{"compound": "zinc(II) oxide (ZnO)", "system": "Ga-Ag pair (Ga_Zn–Ag_Zn), charge +1, spin 1/2, about C1 symmetry, nucleus: Zn with 4 O at 1.96 to 1.99 Å, 3.08 Å from the atom with the most spin", "method": "PBEsol on HSE06 geometries", "remark": "the isotropic part lacks core polarization", "a_iso(⁶⁷Zn) [MHz]": -4.96, "axial hyperfine parameter b(⁶⁷Zn) (where A∥ = a + 2b) [MHz]": 1.22}